Computed values

InAlNSb (No. 156) / r²SCAN (remark: doubtful) / density of states within about 0.2 eV of the Fermi energy 0.151 states/eV per atom / average band velocity magnitude at EF 5.555 10⁵ m/s
W3Ti (Fm-3m) / HSE (remark: doubtful) / density of states within about 0.2 eV of the Fermi energy 0.683 states/eV per atom
W2IrCo (No. 123) / DFT-LDA / density of states within about 0.2 eV of the Fermi energy 0.610 states/eV per atom / average band velocity magnitude at EF 5.056 10⁵ m/s
TiFeCuIn (No. 216) / DFT-LDA (remark: not the ground state) / density of states within about 0.2 eV of the Fermi energy 0.842 states/eV per atom / average band velocity magnitude at EF 2.870 10⁵ m/s / spin polarisation near the Fermi level -0.62 % / largest on-site spin moment 1.048 μ_B
ordered ScSi0.5Ge0.5 (No. 38) / PBEsol+SOC / density of states within about 0.2 eV of the Fermi energy 0.517 states/eV per atom / average band velocity magnitude at EF 4.339 10⁵ m/s
GaAl2N2P (No. 156), -2.25% uniaxial strain along [11-20], other dimensions held / SCAN / density of states within about 0.2 eV of the Fermi energy 0.071 states/eV per atom
La4CuIn3 (No. 25), -0.5% uniaxial strain along [010] / r²SCAN / density of states within about 0.2 eV of the Fermi energy 0.850 states/eV per atom / energy difference ΔE with respect to the unstrained lattice 0.112 meV atom⁻¹ / longitudinal stress in uniaxial tension (+) or compression (−) -0.184 GPa
Hf2ZrAlC4 (Pmmm) / vdW-DF-C09 / density of states within about 0.2 eV of the Fermi energy 0.385 states/eV per atom
Ti3Zn (No. 194) / DFT-LDA / density of states within about 0.2 eV of the Fermi energy 1.468 states/eV per atom
ZrMo3CN3 (No. 38) / DFT-LDA / density of states within about 0.2 eV of the Fermi energy 0.531 states/eV per atom
La2Ni2Al (Immm) / GGA-PBEsol / density of states within about 0.2 eV of the Fermi energy 0.796 states/eV per atom / Voigt–Reuss–Hill shear modulus 24.60 GPa / polycrystalline Young's modulus (Hill) 66.98 GPa / ν (Hill average) 0.361 / polycrystalline P-wave velocity 4.022 km s⁻¹ / polycrystalline transverse sound velocity 1.875 km s⁻¹
ZrTa2Ru (No. 99) / DFT-LDA / density of states within about 0.2 eV of the Fermi energy 0.713 states/eV per atom / average band velocity magnitude at EF 5.241 10⁵ m/s
ZrSn (No. 63) / WC / density of states within about 0.2 eV of the Fermi energy 0.530 states/eV per atom
VGe2 (I4/mmm), +3.6% shear strain between [001] and [110] / WC / density of states within about 0.2 eV of the Fermi energy 0.439 states/eV per atom / average band velocity magnitude at EF 4.736 10⁵ m/s
Ti2AgNiAl2 (P-6m2) / HSE / density of states within about 0.2 eV of the Fermi energy 0.621 states/eV per atom
Hf2V3Pt (No. 166), +0.75% uniaxial strain along [0001] / r²SCAN+D3(BJ) / density of states within about 0.2 eV of the Fermi energy 0.752 states/eV per atom / energy difference ΔE with respect to the unstrained lattice 0.637 meV atom⁻¹ / longitudinal stress in uniaxial tension (+) or compression (−) 1.839 GPa
HfCuNiAl (No. 216), on the lattice of HfPdNiAl / MS-PBEl / density of states within about 0.2 eV of the Fermi energy 0.462 states/eV per atom / average band velocity magnitude at EF 4.270 10⁵ m/s / largest on-site spin moment 0.000 μ_B
ordered Mo0.75W0.25N (No. 187) / r²SCAN / density of states within about 0.2 eV of the Fermi energy 0.505 states/eV per atom
NaRhCl6 (No. 148) / r²SCAN / density of states within about 0.2 eV of the Fermi energy 0.974 states/eV per atom
TiIn (No. 51) / GGA-PBEsol (remark: doubtful: the average over energy may be far from the value at the Fermi level itself, and can even change the other way) / density of states within about 0.2 eV of the Fermi energy 1.084 states/eV per atom
CdLa3O (Pm-3m) / HSE12s (remark: doubtful) / density of states within about 0.2 eV of the Fermi energy 0.570 states/eV per atom
PtAu2 (No. 164) / vdW-DF3-opt1 / density of states within about 0.2 eV of the Fermi energy 0.408 states/eV per atom / average band velocity magnitude at EF 8.294 10⁵ m/s
C49-TiSi2, +1% biaxial strain in the (100) plane / OFR2 / density of states within about 0.2 eV of the Fermi energy 0.261 states/eV per atom / energy difference ΔE with respect to the unstrained lattice 2.040 meV atom⁻¹ / mean biaxial stress (tension positive) 2.548 GPa
Pb4Si3C (No. 156) / r²SCAN / density of states within about 0.2 eV of the Fermi energy 0.220 states/eV per atom
Ta5Zr (No. 65), on the lattice of Ta5Nb / HSE / density of states within about 0.2 eV of the Fermi energy 1.080 states/eV per atom
NiCuSb2 (No. 164), +2% biaxial strain in the (11-20) plane / TPSS / density of states within about 0.2 eV of the Fermi energy 0.380 states/eV per atom / average band velocity magnitude at EF 7.337 10⁵ m/s
Ti4CN3 (No. 38) / r²SCAN / density of states within about 0.2 eV of the Fermi energy 0.478 states/eV per atom / spin polarisation near the Fermi level 35.94 % / largest on-site spin moment 0.342 μ_B
La2GaAl2Ge (No. 187), +1% biaxial strain in the (0001) plane, other dimensions held / HISS+SOC / density of states within about 0.2 eV of the Fermi energy 0.353 states/eV per atom / energy difference ΔE with respect to the unstrained lattice 3.285 meV atom⁻¹ / mean biaxial stress (tension positive) 2.129 GPa
CuZn2Ge (Pmm2) / r²SCAN+SOC / density of states within about 0.2 eV of the Fermi energy 0.273 states/eV per atom / average band velocity magnitude at EF 9.637 10⁵ m/s
Ru4Al3Ge (No. 123) / AM05 / density of states within about 0.2 eV of the Fermi energy 0.710 states/eV per atom
V4ZnCuC2 (No. 187) / r²SCAN (remark: doubtful: the average over energy may be far from the value at the Fermi level itself, and can even change the other way) / density of states within about 0.2 eV of the Fermi energy 0.711 states/eV per atom
CaMg2Ga2 (I4/mmm) / DFT-LDA / density of states within about 0.2 eV of the Fermi energy 0.482 states/eV per atom